| Compound | System | Functional | Remark | Result |
|---|---|---|---|---|
| β-Si$_3$N$_4$(0001) surface terminated with 6.0 NH$_2$ and 6.0 NH per nm² | band of the twist of CH2 bonded to C and N (mixed with the rock of CH3 bonded to C; one mode per cell) at the reacting site after the step N-Hf(NH2)(NEtMe)2* + NH3 → N-Hf(NH2)2(NEtMe)* + HNEtMe (earlier: Hf(NEtMe)4 binds at N-H and loses NEtMe as HNEtMe, then NH3 replaces the grafted group's NEtMe with NH2, releasing HNEtMe), cell covering 1.5 square nanometres | r2SCAN+rVV10 | not checked against measurements; the product may have lower forms | out-of-plane IR intensity per cell 0.0 km/mol |
| clean silicon (100) surface with p(2×2) dimer buckling | band of the symmetric Hf-C stretch of CH bonded to two C and Hf (one mode per cell) at the reacting site after the step HfCp(NMe2)3 → Hf(C5H5)(NMe2)2* + NMe2*, cell covering 1.2 square nanometres | PBEsol | not checked against measurements; the product may have lower forms | out-of-plane IR intensity per cell 0.1 km/mol |
| hydroxylated α-Al$_2$O$_3$(0001) surface with 15.3 bridging OH groups per nm² | band of the bend of OH bonded to two Al (the 2nd highest in wavenumber of 3 such; one mode per cell) at the reacting site after the step O-H* + (O)2HfCl2* → (O)3HfCl* + HCl (earlier: HfCl4 binds at O-H and loses Cl as HCl, then the grafted group loses Cl as HCl to another O-H), cell covering 1.4 square nanometres | PBEsol | not checked against measurements; the product may have lower forms; rough, from few k-points | total in-plane IR intensity per cell (both components added) 100 km/mol |
| (101) surface of α-cristobalite SiO$_2$ with 4.9 Q³ silanols/nm² | band of the C-C stretch of CH bonded to two C and Hf (mixed with the bend of CH bonded to two C and Hf; C-C stretch of CH3 bonded to C; the 3rd highest in wavenumber of 3 such; 2 modes per cell) at the reacting site after the step O-H* + Hf(MeCp)2Me(OMe) → O-Hf(MeCp)2Me* + MeOH, cell covering 1.6 square nanometres | PBEsol | not checked against measurements; the product may have lower forms; rough, from few k-points | total in-plane IR intensity per cell (both components added) 2.3 km/mol |
| amorphous InGaZnO4 with 6.9 OH per nm² | band of the Ga-O stretch of OH bonded to Ga (the higher in wavenumber of 2 such; one mode per cell) at the reacting site before the step O-H* + O-AlMe2* → (O)2AlMe* + CH4 (earlier: AlMe3 monomer binds at O-H and loses Me as CH4), 1.2 nm² cell | PBEsol | not checked against measurements; one small patch, and a learned potential made the glass; rough, from few k-points | total in-plane IR intensity per cell (both components added) 250 km/mol |
| hydroxylated (001) face of monoclinic-phase HfO$_2$ with bridge-bonded OH at an areal density of 7.6 nm⁻² | band of the bend of OH bonded to two Hf (mixed with the antisymmetric Hf-O stretch of O bonded to three Hf; the 4th highest in wavenumber of 4 such; one mode per cell) at the reacting site before the step O-H* + (O)2HfCl2* → (O)3HfCl* + HCl (earlier: HfCl4 binds at O-H and loses Cl as HCl, then the grafted group loses Cl as HCl to another O-H; one surface proton had also moved), cell covering 1.1 square nanometres | r2SCAN+rVV10 | not checked against measurements; less sure, as it couples to atoms that were held | out-of-plane IR intensity per cell 13 km/mol |
| clean germanium (100) surface with p(2×2) dimer buckling | band of the symmetric C-H stretch of CH3 bonded to N (one mode per cell) at the reacting site after the step SiMe3(NMe2) → SiMe3* + NMe2*, cell covering 1.3 square nanometres | rev-vdW-DF2 | not checked against measurements; the product may have lower forms | out-of-plane IR intensity per cell 5.9 km/mol |
| bare Ru(0001) | band of the umbrella of CH3 bonded to N (mixed with the antisymmetric deformation of CH3 bonded to N; 2 modes per cell) at the reacting site before the step NMe2* → MeN=CH2* + H* (earlier: NMe2 is adsorbed alone), 1.0 nm² cell | r2SCAN+rVV10 | not checked against measurements | out-of-plane IR intensity per cell 3.1 km/mol |
| hydrogen-terminated Si-face 4H-SiC(0001) surface (one H on each surface Si) | band of the symmetric Hf-N stretch of N bonded to two C and Hf (mixed with the rock of CH3 bonded to N; symmetric N-C stretch of CH3 bonded to N; one mode per cell) at the reacting site after the step Si-H* + Hf(NMe2)4 → Si-Hf(NMe2)3* + HNMe2, cell covering 1.0 square nanometres | PBEsol | not checked against measurements; the product may have lower forms; rough, from few k-points | total in-plane IR intensity per cell (both components added) 5.0 km/mol |
| Mo(110) with 0.5 ML O in threefold hollows, (2×1) | band of the rock of NH2 bonded to two Mo (mixed with the twist of NH2 bonded to two Mo; the lower in wavenumber of 2 such; one mode per cell) at the reacting site after the step NH3 → NH2* + H* (NH3 dissociates at a bond to H), cell covering 1.1 square nanometres | r2SCAN+rVV10 | not checked against measurements; the product may have lower forms | out-of-plane IR intensity per cell 0.1 km/mol |
| hydroxylated hexagonal La2O3(0001), with 10.0 OH per nm² | band of the bend of OH bonded to three La (the 2nd highest in wavenumber of 3 such; one mode per cell) at the reacting site before the step O-HfCl3* + H2O → O-HfCl2(OH)* + HCl (earlier: HfCl4 binds at O-H and loses Cl as HCl), 1.2 nm² cell | rev-vdW-DF2 | not checked against measurements; one of several forms of this termination; less sure, as it couples to atoms that were held | out-of-plane IR intensity per cell 23 km/mol |